{"formula": "initially bare 4H-SiC(11-20), after adsorbing 7.5 HBr per nm²", "case": "1.07 nm² cell", "xc": "r2SCAN+rVV10", "remark": "this method missed its lab check on level shifts", "highest occupied state of the slab's upper half relative to the vacuum level [eV]": -6.50, "lowest unoccupied eigenvalue of the upper half of the slab, aligned to the vacuum level [eV]": -3.37}